HSE06 predicts that N at the O position next to N at the O position in hexagonal lanthanum sesquioxide [P-3m1] (charge -1, spin 1/2, on the O site with 6 La at a mean 2.73 Å and the O site with 4 La at a mean 2.39 Å, about Cs symmetry, nucleus: La with 2 N at 2.34 to 2.78 Å and 5 O at 2.37 to 2.83 Å, 2.78 Å from the atom with the most spin, mean of 2 alike) (remark: this charge is never the stable one; the isotropic part lacks core polarization) has a ¹³⁹La isotropic hyperfine coupling constant of -3.39 MHz and an anisotropic ¹³⁹La hyperfine coupling constant b (A∥ = a + 2b) of 9.51 MHz.